Computed values

[r2SCAN-D4//rev-vdW-DF2] solid Ga(C10H18NO2)2Cl (C10H18NO2 has SMILES CCOCCCN=C(C)C=C(C)[O-]), molecular crystal, SG P21/c, 4 f.u./primitive cell (remark: the same calculation in rev-vdW-DF2 missed its lab check on differences between like compounds): magnitude of the static lattice energy (vibrations neglected) = 165.4 kJ/mol, subl. enthalpy (298 K, ΔE_static − 2RT approximation) = 160.5 kJ/mol, D4 dispersion correction to the static sublimation energy = 102.3 kJ/mol